## Σ = 25 [001] symmetrical tilt boundary with a (430) boundary plane in b.c.c. niobium
GGA-PBEsol results
remark: the same calculation in r2SCAN missed its lab check; may depend on the cell's size
E$_{GB}$: 0.775 J/m2